Calculated properties

Compound & Space group & System & Theory & Remark & Isotropic ²⁷Al hyperfine coupling a [MHz] & Axial ²⁷Al hyperfine coupling b (A∥ = a + 2b) [MHz] \\
\hline
wurtzite AlN & P63mc & Hf on Al's site next to Y on Al's site, charge 0, spin 1/2, about C1 symmetry, nucleus: Al with 4 N at 1.88 to 1.89 Å, 5.31 Å from the atom with the most spin & DD-PBE0 on HSE06 geometries & the isotropic part lacks core polarization & 21.8 & 0.98 \\